Q: What does r²SCAN give for rhombohedral Hf3ZrMo2N6 (R3)?
A: The density of states within about 0.4 eV of the Fermi level is 0.434 states/eV per atom.

Task: estimate the r²SCAN result for Hf2CSi (Pmc21).
Answer: density 11.66 g/cm³, mean distance to the nearest neighbour 2.349 Å, lattice constant a 3.406 Å, lattice constant b 4.990 Å, lattice constant c 6.656 Å and mean distance from Hf to its 7 nearest neighbours 2.607 Å

Task: estimate the GGA-PBEsol result for SnPbGeSiO8 (P2).
Answer: density 7.278 g/cm³, mean distance to the nearest neighbour 1.884 Å, lattice constant a 4.495 Å, lattice constant b 5.599 Å, lattice constant c 5.029 Å and β of the conventional cell 91.51 °

Task: estimate the GGA-PBEsol result for a neutral C vacancy (site 2 of 2) in Ge5SiC2 (P3m1) (32-atom cell).
Answer: density of states within about 0.4 eV of the Fermi level 0.199 states/eV per atom

Q: What does GGA-PBEsol give for the (11-20) surface of CuPt-ordered InGaP2 (R3m) (8.1 Å film)?
A: The electron affinity is 3.91 eV.

Task: estimate the GGA-PBEsol result for orthorhombic Mg4CdO5 (Immm).
Answer: lattice constant a 3.043 Å, lattice constant b 4.360 Å, lattice constant c 15.40 Å, density 4.707 g/cm³, mean distance to the nearest neighbour 2.104 Å and shortest distance between two atoms 2.062 Å

Task: estimate the SevenNet-0 (machine-learned potential) result for rhombohedral SrPbF4 (R-3m).
Answer: elastic constant C44 29.54 GPa, Poisson's ratio (Hill average) 0.306, longitudinal speed of sound in a polycrystal 4.075 km/s, transverse speed of sound in a polycrystal 2.155 km/s and elastic Debye temperature 277.1 K

Q: What does GGA-PBEsol give for rhombohedral HfZr5N8 (R-3m)?
A: The computed band gap is 0.53 eV.

When Fe (δ, Im-3m) is measured, the mean surface energy is 1.91 J/m² (at melting point, in argon, zero creep).
Q: What does EAM (force field) give for a (111) slab of bcc Fe (Im-3m) (5.6 Å thick film)?
A: The surface energy is 2.65 J/m².

Q: What does r²SCAN give for the neutral Ta self-interstitial (Ta(i)) in cubic GaTa4Se8 (F-43m) (26-atom host supercell, chemical potentials taken from the elemental phases) (remark: doubtful: it includes the strain energy of another functional's geometry)?
A: The defect formation energy is 2.56 eV.

Task: estimate the vdW-DF-cx result for a neutral vacant La site (Va(La)) in ThCr2Si2-type LaCo2P2 (25-atom simulation cell).
Answer: density of states within about 0.4 eV of the Fermi level 0.796 states/eV per atom, spin polarisation near the Fermi level 10.09 %, net spin moment of the cell 2.925 μB and largest spin moment on one atom 0.286 μB

Q: What does GGA-PBEsol give for a (100) slab of orthorhombic Cu2GeSe3 (Imm2) (6.0 Å thick film)?
A: The mean distance to the nearest neighbour is 2.345 Å, the distance between the film's outermost nuclei is 4.483 Å and the shortest distance between two atoms is 2.319 Å.

Task: estimate the GGA-PBEsol result for rhombohedral CaMgSi2O6 (R-3).
Answer: mean electron mass 0.54 electron masses

As measured, InAs (F-43m) has an ionisation energy of 5.42 eV.
Q: What does GGA-PBEsol give for the (001) surface of InAs (Pa-3) (3.7 Å film)?
A: The ionization potential is 5.38 eV.

Task: estimate the SevenNet-0 (machine-learned potential) result for a neutral vacant Al site (Va(Al)) in rhombohedral CuAlTi2O6 (R3) (40-atom host supercell, chemical potentials taken from the elemental phases).
Answer: defect formation energy 5.22 eV

In experiments on Ga0.75Al0.25As (alloy, F-43m), the band gap is 1.81 eV (film, 300 K, direct, reflectivity).
Q: What does AM05 give for a (010) slab of monoclinic Ga3AlAs4 (Cm) (4.1 Å thick film)?
A: The computed band gap is 1.80 eV.

Q: What does PBE+D3(BJ) give for a neutral vacant Zr site (Va(Zr)) (next to 2 S and 4 Se) in triclinic Zr2Sn2S3Se5 (P1) (24-atom simulation cell)?
A: The mean outward shift of the defect site's first shell of neighbours is -0.164 Å and the largest shift of a host atom is 1.263 Å.

Q: What does GGA-PBEsol give for O substituting for P in NbP (P63/mmc) (5.56% O)?
A: The density of states within about 0.4 eV of the Fermi level is 0.405 states/eV per atom.

Q: What does PBE+D3(BJ) give for a (010) slab of monoclinic GeSiN2O (Cm) (7.5 Å thick film)?
A: The ionization potential is 6.35 eV.

Task: estimate the GGA-PBE result for a (110) slab of orthorhombic SnSiO4 (C2221) (5.1 Å thick film).
Answer: ionization potential 8.48 eV

Q: What does GGA-PBE give for a sheet of As2SeS2?
A: The mean distance to the nearest neighbour is 2.317 Å, the height between the outermost atoms is 2.980 Å, the lattice constant b is 12.33 Å, the mean distance from S to its 2 nearest neighbours is 2.299 Å and the mean distance from Se to its 2 nearest neighbours is 2.436 Å.

Task: estimate the LDA result for a neutral Y-on-Sc antisite (site 1 of 3) in YScN2 (Cm) (36-atom cell).
Answer: computed gap between filled and empty levels 0.000 eV

Task: estimate the MACE-MPA-0 (machine-learned potential) result for monoclinic InAlSe3 (Cc).
Answer: energy of formation -0.70 eV per atom

Q: What does GGA-PBEsol give for a (001) slab of δ-TaNi3 (4.5 Å thick film)?
A: The work function is 4.45 eV.